DFT results

Zn2SiO4 (zinc silicate) in No. 121, at 6 GPa | HSEsol | calculated Eg 4.65 eV; vs observed: Zn2SiO4 (willemite, R-3) at ambient pressure: band gap 5.4 eV
Ag3Cl2At in No. 44 | HSE06 hybrid DFT | calculated Eg 1.99 eV
ordered In0.6Al0.4As0.2Sb0.8 in No. 160, at 3 GPa | HSE06 hybrid DFT | calculated Eg 0.50 eV
SrSnN2 in No. 122 | DD-r2SCANH+SOC | calculated Eg 2.64 eV
Rb2LiIrI6 in P-3m1 | DD-RSH-CAM | calculated Eg 3.68 eV
Ga2SbS4 in No. 87, under biaxial strain of +2.4% in the (001) plane | HSE06 hybrid DFT (remark: doubtful: a missing or small moment may come from starting with too little spin, or none) | calculated Eg 0.00 eV
CaAl2GaSi in No. 107, lattice fixed to that of BaAl2GaSi | LDA+U | calculated Eg 0.00 eV
ordered Ti1.5Hf0.5In in No. 123 | r2SCAN-L | calculated Eg 0.00 eV
BaTiN2 in No. 129 | HSE06 hybrid DFT | calculated Eg 1.73 eV
YScAu2Ge2 in No. 156, under biaxial strain of +1.6% in the (0001) plane | rev-vdW-DF2 | calculated Eg 0.00 eV
stannite Cu2CdSnSe4 in I-42m, -1.2% biaxial strain in the (100) plane | LAK | calculated Eg 0.20 eV; vs observed: unstrained Cu2CdSnSe4 (tetragonal, I-42m): band gap 0.96 eV
ordered Sn0.5Si0.5O2 in No. 65, at 15 GPa | evGW@r2SCAN | calculated Eg 6.23 eV
Ga2AlPAs2 in Imm2 | evGW@r2SCAN | calculated Eg 2.17 eV
PdSb2 (palladium diantimonide) in No. 58 | revTPSS | calculated Eg 0.00 eV; vs observed: PdSb2 (Pa-3): band gap 0 eV (a metal, no gap)
wurtzite-kesterite silver zinc tin sulfide, under biaxial strain of +1.5% in the (001) plane | HSE06 hybrid DFT | calculated Eg 1.81 eV
PtRh in No. 166 | HSE03 | calculated Eg 0.00 eV